Simulation summary

At the DFT-LDA level, PdTe2 (P-3m1) (at 1 GPa) (remark: doubtful: it includes the strain energy of another functional's geometry) shows an enthalpy difference with respect to the pyrite-type structure of -44.54 meV/atom.